With SG4, we obtain for In3Ga3Al4P6Sb4 in Cm, no. 8 an E_mix (ref. In3Al2P3Sb2 and Ga3Al2P3Sb2, both R3m) of 2.361 meV atom⁻¹.
Calculations on In5GaAl4P6Sb4 in Cm, no. 8 with r2SCAN yield an E_mix (ref. In3Al2P3Sb2 and Ga3Al2P3Sb2, both R3m) of 13.23 meV atom⁻¹.